| compound | symmetry | theory | result |
|---|---|---|---|
| ZnLiRbH$_4$ | P2$_1$/m | r2SCAN meta-GGA | electron effective mass at 14° from the c axis 0.77 mₑ; electron effective mass along b 0.82 mₑ; effective mass of electrons at an angle of 14° to the normal of the (100) plane 1.3 mₑ |
| VRbFrSe$_3$ | C2/m | r2SCAN+rVV10 | effective mass of electrons at an angle of 17° to the normal of the (100) plane 2.5 mₑ; electron effective mass at 17° from the c axis 6.8 mₑ; electron effective mass along b 12 mₑ |